First-principles data

Task: estimate the r2SCAN+rVV10 result for trigonal BiIn2Au (P-3m1, #164).
Answer: B_0 53 GPa

Q: What does r2SCAN+rVV10 give for triclinic WHf2O7 (P1, #1)?
A: The calculated minimum direct band gap is 2.30 eV.

Q: What does r2SCAN meta-GGA give for AlNbO3 (P-1)?
A: The ρ_calc is 5.19 g/cm³, the energy above the lowest-energy combination of other phases is 89 meV/atom and the crystal binding energy relative to isolated atoms is 6.57 eV atom⁻¹.

Task: estimate the r2SCAN meta-GGA result for monoclinic Mn3Ti2Zr3 (Cm, #8).
Answer: largest atomic magnetic moment 3.14 Bohr magnetons, J_s 0.05 T and unsigned degree of spin polarisation at E_F 1 %

Q: What does r2SCAN+rVV10 give for ScTi3Sb4 (R-3m)?
A: The ρ_calc is 6.24 g/cm³, the energy above the lowest-energy combination of other phases is 42 meV/atom, the crystal binding energy relative to isolated atoms is 4.44 eV atom⁻¹ and the density of states at the Fermi level is 0.61 per eV per atom.

Q: What does r2SCAN meta-GGA give for Y2ZnRuO6 (Pmmm)?
A: The magnetic moment is 0.00 Bohr magnetons per atom.

Q: What does r2SCAN+rVV10 give for trigonal GeSbSe (P-3m1, #164)?
A: The B_0 is 26 GPa.

Q: What does r2SCAN meta-GGA give for tetragonal Pd4TiSc2SbTe3 (P-42m, #111)?
A: The largest atomic magnetic moment is 0.91 Bohr magnetons, the J_s is 0.00 T, the unsigned degree of spin polarisation at E_F is 0.00 % and the E(lowest non-FM order) − E(FM) is -14 meV per magnetic atom.

Q: What does r2SCAN+U+rVV10 give for triclinic Pb4Fe3InO16B4 (P-1, #2)?
A: The largest atomic magnetic moment is 3.97 Bohr magnetons, the J_s is 0.16 T and the E(lowest non-FM order) − E(FM) is -26 meV per magnetic atom.

Q: What does r2SCAN+rVV10 give for trigonal CuAsSe2 (P3m1, #156)?
A: The magnetic moment is 0.00 Bohr magnetons per atom.

Task: estimate the r2SCAN+rVV10 result for hexagonal WIn2N2 (P63/mmc, #194).
Answer: magnetic moment 0.00 Bohr magnetons per atom

Task: estimate the r2SCAN+rVV10 result for Bi3GaTe6 (P3m1).
Answer: ρ_calc 7.06 g/cm³, energy above the lowest-energy combination of other phases 30 meV/atom and crystal binding energy relative to isolated atoms 2.84 eV atom⁻¹

Q: What does r2SCAN+U give for CsCuZnF6 (Cm)?
A: The G-modulus is 31 GPa and the elastic modulus is 80 GPa.

Task: estimate the DFT (PBEsol) result for hexagonal CrMg2ThC2N2 (P63/mmc, #194).
Answer: B_0 131 GPa

Q: What does r2SCAN meta-GGA give for Ru3O4 (Pmn21)?
A: The ρ_calc is 7.94 g/cm³, the energy above the lowest-energy combination of other phases is 99 meV/atom, the crystal binding energy relative to isolated atoms is 5.25 eV atom⁻¹ and the density of states at the Fermi level is 0.51 per eV per atom.

Task: estimate the r2SCAN meta-GGA result for Cs5Au6 (P4/mmm).
Answer: B_0 21 GPa